Computed values

We ran RPBE on the (112̄0) surface plane of RhCo (#187) (6.6 Å slab) and found that its DOS near EF (about ±0.2 eV) is 1.268 states/eV per atom, its spin polarization near the Fermi level is -44.50 % and its largest single-site spin moment (m_max) is 2.074 Bohr magnetons.